Computed values

compound & symmetry & system & theory & remark & result \\
\hline
Ga$_5$HO$_8$ & P6$_3$mc, no. 186 & electrons & HSE06+SOC & - & 600 K Seebeck coefficient when doped to 1e+18 carriers per cubic centimeter -421 μV/K; 600 K Seebeck coefficient when doped to 1e+19 carriers per cubic centimeter -229 μV/K; 600 K Seebeck coefficient when doped to 1e+20 carriers per cubic centimeter -77 μV/K \\
B$_2$CuO$_6$Pb$_2$ & P2$_1$/c, no. 14 & - & r²SCAN & - & root-mean-square displacement of Pb along one axis at 0 K 0.036 Å; root-mean-square displacement of Cu along one axis at 0 K 0.042 Å; root-mean-square displacement of B along one axis at 0 K 0.055 Å; root-mean-square displacement of O along one axis at 0 K 0.062 Å \\
BaF$_{22}$Ru$_2$Xe$_5$ & Fmmm, no. 69 & - & r²SCAN & without LO-TO splitting & highest optical phonon frequency at Γ 657 1/cm \\
BaGe4O9 & P321 & - & r²SCAN & - & average linear CTE at 1000 K 7.0 ×10⁻⁶ K⁻¹; average linear CTE at 1300 K 7.1 ×10⁻⁶ K⁻¹ \\
Ca$_4$MgSe$_5$ & R-3m, no. 166 & holes & HSE06+SOC & - & 600 K Seebeck coefficient when doped to 1e+18 carriers per cubic centimeter 565 μV/K; 600 K Seebeck coefficient when doped to 1e+19 carriers per cubic centimeter 369 μV/K; 600 K Seebeck coefficient when doped to 1e+20 carriers per cubic centimeter 184 μV/K; 600 K Seebeck coefficient when doped to 1e+21 carriers per cubic centimeter 66 μV/K \\
LiInS2 & Pna21 & - & r²SCAN & - & electron polaron coupling constant α 0.914; stabilisation energy of the electron polaron 39 meV; electron effective mass including polaronic renormalisation 0.40 m0; Fröhlich α (holes) 1.78; stabilisation energy of the hole polaron 76 meV; hole-polaron mass m$_{pol}$ 1.9 m0 \\
Ge$_2$MgY$_2$ & P4/mbm, no. 127 & - & HSE06+SOC & - & Seebeck tensor component S$_{aa}$ at 300 K without doping 5 μV/K; Seebeck tensor component S$_{aa}$ at 600 K without doping 11 μV/K; Seebeck tensor component S$_{aa}$ at 900 K without doping 17 μV/K; undoped thermopower at 300 K with ∇T along c -3 μV/K; undoped thermopower at 600 K with ∇T along c -5 μV/K; undoped thermopower at 900 K with ∇T along c -7 μV/K \\
BiTeSe & C2/m & - & r2SCAN+SOC & The undoped crystal's own electrons and holes change the coefficient by 10 μV/K or more up to 10¹⁹ per cm³ at 300 K, up to 10²⁰ at 600 K and up to 10²⁰ at 900 K, and the second set's often at heavier doping and lower temperature too. Those values, of which some even have their sign reversed, hang on the gap, and on giving electrons and holes the same relaxation time. r2SCAN usually makes a gap too narrow. HSE06 gives these bands a gap of 0.04 eV & thermoelectric power of the undoped crystal along its least conducting principal axis at 300 K 165 μV/K; thermoelectric power of the undoped crystal along its least conducting principal axis at 600 K 174 μV/K; thermoelectric power of the undoped crystal along its least conducting principal axis at 900 K 159 μV/K \\